Computed values

We ran DFT-r2SCAN on Se in an interstitial position in o-Ni₄B₃ (remark: with one B atom pushed out of its site, with the framework broken) and found that its binding energy (BE) of one additional Se atom is -3.84 eV.
We ran G₀W₀@r2SCAN (with r2SCAN's spin-orbit coupling added) on ilmenite-type SnMgO₃ (space group R3̄) and found that its calculated Eg,dir − Eg (G0W0+SOC) is 0.21 eV.
We ran r2SCAN+rVV10 on orthorhombic VBaKS₄ (space group Pnma) and found that its magnetization M is 0.0 μB per atom.
When tetragonal Pt₅MgGe (space group P4/mmm) is calculated with DFT-r2SCAN, the incompressibility is 201 GPa.
When Ru at the Mg position in monoclinic Mg₃Se₂S (space group Cc) is calculated with the study of a defect (r2SCAN+rVV10, against HSE06's band edges), the E_form (mid-gap Fermi level, growth conditions favoring the defect) is 2.69 eV.
When Ag2ZnSiTe4 (space group I-4) is calculated with a fit to the RPA's screening (on r2SCAN's bands), the range-separation parameter μ is 1.17 Å⁻¹.
We ran r2SCAN+U with independent particles and HSE06's gap, at 589 nm on orthorhombic NiLaB₃O₇ (space group Cmme) (gap: HSE06, wavelength: 589, thickness: 500) and found that its n at 589 nm (for ħω < direct Eg) is 1.87 and its Δn at 589 nm (for hν < direct Eg) is 0.027.
We ran DFT-HSE06 on K2NiF4-type Ca₂GeO₄ and found that its ΔEf is -2.5 eV per atom.